Formula  Symmetry  Theory  Shear modulus [GPa]  Young's modulus [GPa]
Co$_2$MnSi  Imm2, orthorhombic  r2SCAN meta-GGA  95  240